## clean (100)-oriented TiN surface, reaction [C8H17O3P]H* + RuO4 → [C8H17O3P]RuO3(OH)* at a full inhibitor layer of octylphosphonic acid (bound by OctPO3H2 → PC8H18O3* + ½ H2; 5.0 per nm²), 1.78 nm² surface unit cell
rev-vdW-DF2//r2SCAN+rVV10 results
remark: not checked against measurements; its electronic state is in doubt
ΔE_rxn (separated reactants → adsorbed products): -3.51 eV

## bare W(110), reaction C11H26NSi* + H2O → C11H27NOSi + H* at a full inhibitor layer of (dimethylamino)dimethyl(octyl)silane (bound by SiMe2(nOct)(NMe2) → SiC11H26N* + CH3*; 1.3 per nm²), 1.48 nm² cell
optB88-vdW//r2SCAN+rVV10 results
remark: r2SCAN+rVV10 missed its lab check on layers' densities and losses; the reference surface relaxed to a lower form
ΔE_rxn (separated reactants → adsorbed products): -1.00 eV
ΔE, separated reactants → separated products: 1.14 eV
energy of desorption of the volatile product: 2.15 eV